* a Ge vacancy near the interface of SiO2 on Si0.75Ge0.25(110) strained to Si, 2.9 Å into the Si0.75Ge0.25 from interface 1, at a site bonded to 1 Ge + 3 Si: HISS (remark: one site in one model; not converged with the cell's size; the same calculation in HSE06 missed its lab check) transition level above valence band of Si0.75Ge0.25 (0/-1) 0.69 eV
* extra germanium atom in an interstitial position near the boundary between HfO2/SiO2 and the (001) face of Si0.75Ge0.25 strained to match silicon, 0.3 Å into the Si0.75Ge0.25 from interface 4, the lower (001) face of Si0.75Ge0.25 against SiO2, bonded to 3 Ge + 2 Si at charge +2, bonded to 1 Ge + 1 H + 1 Si at charge -1: r2SCAN meta-GGA (remark: one site in one model; one charge is only metastable; the defect moves or rebonds away from this site; the same calculation in HSE06 missed its lab check) transition level above valence band of Si0.75Ge0.25 (+2/0) -0.46 eV, transition level above valence band of Si0.75Ge0.25 (+1/0) -0.70 eV, transition level above valence band of Si0.75Ge0.25 (0/-1) 1.11 eV
* a Ge vacancy near the interface of pseudomorphic Si on Si0.75Ge0.25(001), 7.5 Å into the Si0.75Ge0.25 from interface 1, at a site bonded to 2 Ge + 2 Si: TASK (remark: one site in one model; one charge is only metastable; includes a wider rearrangement of the stack; the same calculation in HSE06 missed its lab check) transition level above valence band of Si0.75Ge0.25 (+2/+1) -0.24 eV, transition level above valence band of Si0.75Ge0.25 (+1/0) -0.06 eV